Simulation summary

| Formula | Space group | System | Method | Remark | Result |
|---|---|---|---|---|---|
| Na2LiCoH6 (110) surface | Fm-3m | 4.9 Å film | DFT-HSE06 | - | computed min. direct gap 4.281 eV |
| Al6P5Sb | C2 | sulfur-on-antimony substitution (S_Sb), 1 in 4 | DFT-HSE06 | doubtful: it includes the strain energy of another functional's geometry | substitution energy -0.72 eV |
| AgSbS2 (010) surface | P2/c | 11.4 Å film | MS1 | doubtful: it includes the strain energy of another functional's geometry | surface energy γ 0.14 J/m^2 |
| Cd5ZnS5Te | P3m1 | neutral cadmium vacancy (V_Cd) (site 5 of 5), 36-atom cell, from the pure elements | r2SCAN+D4 | - | ΔE_f 1.77 eV |
| KSrBi | - | film, in (10-10) orientation,, about 10 Å thick, with As for the outermost Bi | optPBE-vdW | - | computed band gap 0.00 eV |
| tetragonal scheelite BiVO4 (101) surface | I41/a | 4.7 Å film | DFT-HSE06 | - | surface energy γ 0.12 J/m^2 |
| Mg2MnCl6 | C2/m | two-dimensional structure, 2 layers | HISS | - | electron affinity χ 2.54 eV |
| Y2Pt2Bi | P4/mbm | neutral platinum-on-yttrium antisite (Pt_Y), 30-atom cell, from the pure elements | DFT-r2SCAN | - | ΔE_f 3.05 eV |
| Sc2HfPd3Ge3 | Amm2 | neutral germanium-on-scandium antisite (Ge_Sc), 36-atom cell | r2SCAN+SOC | - | near-Fermi-level density of states (DOS, window half-width ≈ 0.4 eV) 0.466 states/eV per atom |
| UAuSb2 | P4/nmm | neutral U vacancy, 32-atom cell | DFT-PBEsol | - | near-Fermi-level density of states (DOS, window half-width ≈ 0.4 eV) 1.529 states/eV per atom; spin polarization P close to the Fermi level 11.54 %; M_tot per cell 3.299 μ_B; maximum atom-resolved spin moment 2.127 μ_B |
| ZrMoGe (010) surface | Pnma | 3.5 Å film | HISS | doubtful: it includes the strain energy of another functional's geometry | surface energy γ 2.30 J/m^2 |
| GaAl6As6Sb | R3m | neutral aluminum vacancy (V_Al) (site 5 of 6), 42-atom cell, from the pure elements | DFT-PBEsol | doubtful | ΔE_f 3.52 eV |
| MoAlGe | Fmm2 | - | DFT-r2SCAN | - | near-Fermi-level density of states (DOS, window half-width ≈ 0.4 eV) 0.569 states/eV per atom |
| BeCdGe2P4 | I-4 | Sn substituting for Ge (site 1 of 2), 1 in 10 | N12-SX | - | computed largest eigenvalue gap in the neighborhood of the Fermi level 1.928 eV; computed energy gap between occupied and unoccupied states 1.928 eV |
| Hf3Zr2CN4 | R3m | neutral hafnium vacancy (V_Hf) (site 3 of 3), 30-atom cell | DFT-r2SCAN | - | average outward displacement of the defect's nearest neighbors 0.135 Å; largest host-atom relaxation distance 0.140 Å |
| Mg3LaAl8 | P3 | neutral magnesium-on-aluminum antisite (Mg_Al) (site 2 of 4), 36-atom cell | LDA+SOC | - | near-Fermi-level density of states (DOS, window half-width ≈ 0.4 eV) 0.446 states/eV per atom |